First-principles data

Crystal; Case; Theory; Remark; Common logarithm of the forward reaction rate coefficient (per second, from the adsorbed state) at 250 °C
a-Si3N4 with 4.3 NH2/nm² and 4.3 NH/nm²; "reaction Mo(CO)6 → Mo(CO)5* + CO at a full inhibitor layer of acetylacetone (enol) (bound by Hacac + NH2* → C5H7O2* + NH3; 3.4 per nm²), cell footprint 1.16 nm², gas pressure set to 10 Pa"; transition-state theory on rev-vdW-DF2//r2SCAN+rVV10; "not checked against measurements; from a constrained structure, not a true saddle; its edge-sharing tetrahedra may be unusually reactive; one patch of a glass that a learned potential made; the slab has a lower form; with estimated vibrations"; -47.2
amorphous SiO2 with 4.1 OH per nm²; "reaction O-[C3H9Si]* + Ru(dmpd)2 → O-Ru(dmpd)* + [C3H9Si]dmpd (Ru(dmpd)2 = bis(2,4-dimethylpentadienyl)ruthenium) at a full inhibitor layer of (dimethylamino)trimethylsilane (bound by SiMe3(NMe2) + H* → SiC3H9* + C2H7N; 2.8 per nm²), 1.45 nm² cell, gas at 10 Pa"; transition-state theory on ωB97M-V//r2SCAN+rVV10; "not checked against measurements; from a constrained structure, not a true saddle; one patch of a glass that a learned potential made; the slab has a lower form; with estimated vibrations"; -30.5